Calculated properties

- Si0.5Ge0.5(100)-(2×1) with one H on each dimer atom, then H replaced by F at 6.5 per nm², recoil ejection of F from the surface, individual trajectory of fluorine recoiling perpendicularly outward from the very top of the slab, initial kinetic energy 4.745 eV, 1 F–Si bond to the surface, 0 K, 1.22 nm² cell: r²SCAN molecular dynamics (remark: may be off, as the trajectory didn't conserve energy well) angle of its flight from the normal (as the F3Si comes clear) 24 degrees, kinetic energy of its lateral motion (as the F3Si comes clear) 0.04 eV, kinetic energy of its rotation and vibration (as the F3Si comes clear) 0.69 eV, kinetic energy of the slab (as the F3Si comes clear) 0.09 eV, largest displacement in the slab (as the F3Si comes clear) 0.23 Å